Q: What does r²SCAN give for hexagonal zinc sulfide (started as wurtzite)?
A: The energy relative to the P63mc (form 1) phase is 2.21 meV atom⁻¹.

Task: estimate the PET-OMat-S (machine-learned potential) result for wurtzite silicon carbide (started as wurtzite).
Answer: energy relative to the P63mc (form 1) phase 4.26 meV atom⁻¹